sodium bismuthate (0001)/cadmium telluride (111)B stack by r²SCAN+rVV10 → ideal work of separation (W_sep) 0.533 J/m^2, shortest interfacial contact distance 2.27 Å, dipole potential step across the interface -2.25 eV
RbLaS2(10-14)/indium phosphide (110) stack by r²SCAN+rVV10 → ideal work of separation (W_sep) 0.613 J/m^2, shortest interfacial contact distance 2.62 Å, dipole potential step across the interface -1.63 eV
Fm-3m TaC(100) on Fm-3m LaMg3(110), fit 2 by r²SCAN+rVV10 → ideal work of separation (W_sep) 1.98 J/m^2, shortest interfacial contact distance 2.16 Å, work function of the film minus that of the substrate -0.00690 eV
platinum manganese (110)/MgPd(110) stack by r²SCAN+rVV10 → ideal work of separation (W_sep) 2.90 J/m^2, shortest interfacial contact distance 2.56 Å, work function of the film minus that of the substrate 0.526 eV
potassium peroxide (010)/potassium bromide (100) stack by r²SCAN+rVV10 → ideal work of separation (W_sep) 0.536 J/m^2, shortest interfacial contact distance 2.58 Å, dipole potential step across the interface -0.796 eV
magnesium titanate (01-12)/Sr3P2O8(01-12) stack by r²SCAN+rVV10 → ideal work of separation (W_sep) 0.862 J/m^2, shortest interfacial contact distance 1.98 Å, dipole potential step across the interface 0.947 eV
potassium fluoride (100)/gallium arsenide (100) stack by r²SCAN+rVV10 → ideal work of separation (W_sep) 0.417 J/m^2, shortest interfacial contact distance 1.93 Å, dipole potential step across the interface -1.83 eV
BaNbO3(100)/BaMoO3(100) stack, fit 3 by r²SCAN+rVV10 → ideal work of separation (W_sep) 2.15 J/m^2, shortest interfacial contact distance 2.09 Å, work function of the film minus that of the substrate -0.935 eV
hexagonal gallium nitride (0001)A/InGaO3(0001) stack by r²SCAN+rVV10 → ideal work of separation (W_sep) 2.64 J/m^2, shortest interfacial contact distance 1.79 Å, dipole potential step across the interface -0.196 eV
Pbam Y4C5(010) on Pa-3 MgSe2(110) by r²SCAN+rVV10 (remark: this method failed a lab check: work of separation) → ideal work of separation (W_sep) 3.06 J/m^2
trititanium aluminide (10-10)/lead sesquioxide (10-2) stack by r²SCAN+rVV10 (remark: this method failed a lab check: work of separation) → ideal work of separation (W_sep) 4.78 J/m^2
I4/mmm Rb2HgO2(001) on Pm-3m BaSnO3(100) by r²SCAN+rVV10 → ideal work of separation (W_sep) 1.82 J/m^2, shortest interfacial contact distance 2.17 Å, dipole potential step across the interface -4.01 eV